## orthorhombic HfGeTe4(010) grown on orthorhombic SiSe2(110)
r2SCAN+rVV10 with HSE06 band edges results
valence offset (film less substrate): 1.71 eV
conduction offset (film less substrate): -0.29 eV

## PbHfO3–LaInO3 heterointerface (substrate: LaInO3(001))
a dielectric-dependent hybrid with spin–orbit coupling results
hole barrier from the first layer into the second: 0.651 eV
theoretical first layer's gap: 3.333 eV
theoretical second layer's gap: 4.780 eV